First-principles data

Calculations on BaMg2P2O8 [P-3, trigonal] with HSE06 hybrid DFT yield a CBM effective mass of 0.52 m₀. Calculations on Na2MgZrSeS3 [Pm] with DFT (PBEsol) yield a CBM effective mass of 0.46 m₀. Calculations on Cs3H2F [P-3m1, trigonal] with DFT-LDA yield a CBM effective mass of 0.51 m₀. With DFT (PBEsol), we obtain for Sc2In3AlN6 [P3m1, trigonal] a CBM effective mass of 0.44 m₀.